a-SiO₂ with 4.1 OH/nm², reaction O-SiHCl2* + H2O → O-SiHCl(OH)* + HCl (co-reactant's ligand exchange; following O-H* + SiHCl3 → O-SiHCl2* + HCl; the grafted Si is bonded to one O of the surface), 1.45 nm² slab cell by ωB97M-V//r2SCAN+rVV10 (remark: r2SCAN+rVV10 missed its lab check on barriers; one patch of a glass that a learned potential made) → activation energy from the adsorbed state 0.60 eV, E_TS relative to separated reactants 0.08 eV, reverse barrier from the adsorbed products 0.64 eV, overall energy barrier including desorption (largest rise from any state to a later one) 0.68 eV
Si(100)-2×1:H, with a single H on every dimer atom, reaction Si-H* + HfCl4 → Si-Cl* + HfHCl3, lateral cell area: 1.18 nm² by rev-vdW-DF2//r2SCAN+rVV10 (remark: r2SCAN+rVV10 missed its lab check on barriers) → activation barrier from the adsorbed state 1.11 eV, E_TS relative to the separated reactants 0.69 eV